{"formula": "trigonal CsSnSb", "sg": "P3m1", "xc": "PBEsol", "elastic stiffness coefficient c13 [GPa]": 15.39, "elastic stiffness coefficient c33 [GPa]": 30.35, "elastic stiffness coefficient c44 [GPa]": 16.02, "isotropic Poisson ratio (VRH)": 0.274, "vL (polycrystal) [km s⁻¹]": 2.760, "transverse acoustic velocity vT in polycrystalline form [km s⁻¹]": 1.539}